Simulation summary

transition-state theory on rev-vdW-DF2//r2SCAN+rVV10 predicts that the reaction SiHCl3(g) → SiHCl2* + Cl* (dissociative adsorption; the two halves go to the two atoms of one dimer) at whichever two nearby dimer atoms give the lowest path (bare Si and bare Si) on clean Si(001)-2×1, strained by +3.0% in its plane (2.51 nm² cell) (remark: r2SCAN+rVV10 missed its lab check on barriers; a barrierless path may exist) has a log10 of the reaction rate per free site in s⁻¹ from the gas at 1 Torr and 400 °C of 2.3, a log10 of the reaction rate per free site in s⁻¹ from the gas at 1 Torr and 600 °C of 2.1, a log10 of the reaction rate per free site in s⁻¹ from the gas at 1 Torr and 800 °C of 2.0, a log10 of the reaction rate per free site in s⁻¹ from the gas at 1 Torr and 1000 °C of 1.9, a log10(k/s⁻¹) from the adsorbed state at 400 °C of 11.0 and a log10(k/s⁻¹) from the adsorbed state at 600 °C of 11.2.
transition-state theory on r2SCAN+rVV10 predicts that the etch step (*Si)GeF3 + HF(g) → *SiH + GeF4(g) (HF breaking the last Ge-Si back bond; once the site has reacted with 2 F2) on Si₀.₅Ge₀.₅(100)-(2×1) surface, each dimer atom capped by one F (Ge site with initial d(Ge–F) = 1.70, 1.74, 1.75 Å and d(Ge–Si) = 2.38 Å, 1.22 nm² supercell) (remark: this method missed its lab check on barriers; one random arrangement of the alloy) has a log10 of the reaction rate per free site (s⁻¹) from the gas at 1 Torr and 25 °C of -23.6, a log10 of the reaction rate per free site (s⁻¹) from the gas at 1 Torr and 250 °C of -12.3, a log10 of the reaction rate per free site (s⁻¹) from the gas at 1 Torr and 600 °C of -6.2, a log10(k/s⁻¹) from the adsorbed state at 25 °C of -19.6, a log10(k/s⁻¹) from the adsorbed state at 250 °C of -5.8 and a log10(k/s⁻¹) from the adsorbed state at 600 °C of 1.5.